Calculated properties

Compound & Space group & Functional & Result & experimental value \\
\hline
U$_{6}$Mn & #140 & r²SCAN & magnetisation 0.16 T; spin polarisation at Fermi level -3 % & - \\
SrAg$_{3}$F$_{12}$ & #167 & r²SCAN & magnetisation 0.053 T; spin polarisation at Fermi level -99 % & - \\
Nb2FeB2 & Cmmm & r²SCAN & magnetisation 0.43 T; spin polarisation at Fermi level -6 % & - \\
NiRh$_{4}$ZnIn$_{2}$ & #123 & r²SCAN & magnetisation 0.23 T; spin polarisation at Fermi level -60 % & - \\
YTiSn & #129 & r²SCAN & magnetisation 0.095 T; spin polarisation at Fermi level -26 % & - \\
Fe$_{2}$NiP & #82 & r²SCAN & magnetisation 1.27 T; spin polarisation at Fermi level -37 % & - \\
YRhBi2 & P4/nmm & r²SCAN+rVV10 & magnetisation 0.048 T; spin polarisation at Fermi level 3 % & - \\
Sr$_{13}$Y$_{6}$F$_{43}$ & #146 & r²SCAN & magnetisation 0.013 T & - \\
Ti$_{2}$TaCo$_{3}$ & #74 & r²SCAN & magnetisation 0.53 T; spin polarisation at Fermi level 70 % & - \\
MnFeCrO$_{4}$ & #91 & r²SCAN+U & magnetisation 0.46 T & MnFeCrO4 (spinel, Fd-3m): saturation moment per atom = 0.03 μB \\
Sr2Ni2AsP & P-6m2 & r²SCAN & magnetisation 0.018 T; spin polarisation at Fermi level -19 % & - \\
FeMo$_{2}$Te$_{4}$ & #1 & r²SCAN+rVV10 & magnetisation 0.002 T; spin polarisation at Fermi level 14 % & - \\
C12H8Br2N4Ni & Fdd2 & r²SCAN+rVV10 & magnetisation 0.071 T & - \\
YCrSnO6 & Cc & r²SCAN+U & magnetisation 0.11 T & - \\
LiTlNpBr$_{5}$ & #15 & r²SCAN+U & magnetisation 0.16 T & - \\
LaUBe26 & F432 & r²SCAN & magnetisation 0.11 T; spin polarisation at Fermi level 1 % & - \\
BaMn$_{4}$Se$_{8}$ & #166 & r²SCAN+rVV10 & magnetisation 0.46 T; spin polarisation at Fermi level 100 % & - \\
CsNiSbCl6 & P312 & r²SCAN+U+rVV10 & magnetisation 0.080 T & - \\
Tl$_{3}$MoF$_{7}$ & #8 & r²SCAN+U & magnetisation 0.11 T & - \\
Na2CeSbSe4 & P2/m & r²SCAN+rVV10 & magnetisation 0.055 T & - \\
Fe2IrSi & F-43m & r²SCAN & magnetisation 1.23 T; spin polarisation at Fermi level 2 % & - \\
orthorhombic Cs₂Pt₃US₆ & Fmmm & r²SCAN+rVV10 & magnetisation 0.075 T & - \\
Ti$_{5}$FeIr$_{4}$ & #123 & r²SCAN & magnetisation 0.049 T; spin polarisation at Fermi level 28 % & - \\
K3PaPu2Te6 & C2/m & r²SCAN+rVV10 & magnetisation 0.32 T; spin polarisation at Fermi level 100 % & - \\
Rb$_{2}$Ac$_{2}$PaSe$_{6}$ & #12 & r²SCAN+rVV10 & magnetisation 0.028 T & - \\
NaEuPd$_{2}$Sn$_{4}$ & #38 & r²SCAN & magnetisation 0.44 T; spin polarisation at Fermi level 20 % & - \\
MgTaNi14 & P4/mmm & r²SCAN & magnetisation 0.47 T; spin polarisation at Fermi level -78 % & - \\
AgInAlSe$_{4}$ & #82 & r²SCAN+rVV10 & magnetisation 0.034 T; spin polarisation at Fermi level -22 % & - \\
Mg$_{14}$ZnCrO$_{16}$ & #47 & r²SCAN+U & magnetisation 0.15 T & - \\
MnPd$_{7}$ & #225 & r²SCAN & magnetisation 0.63 T; spin polarisation at Fermi level -56 % & - \\
Ba$_{2}$TiVS$_{6}$ & #12 & r²SCAN & magnetisation 0.051 T & - \\
Pd$_{12}$CuAu$_{6}$ & #148 & r²SCAN & magnetisation 0.087 T; spin polarisation at Fermi level -45 % & - \\